DFT results

MgCrCl4 (#15) was studied in r²SCAN+U+rVV10 shifted to the HSE06 gap, where its direct absorption edge (α = 1 μm⁻¹) equals 3.39 eV, its calculated absorption onset relative to the band gap equals 0.05 eV, its direct absorption edge (α = 10 μm⁻¹) equals 3.49 eV, its α at 589 nm (direct transitions only) equals 0.00 per μm and its ideal PCE at 0.5 μm absorber thickness (direct transitions only) equals 1.2 %.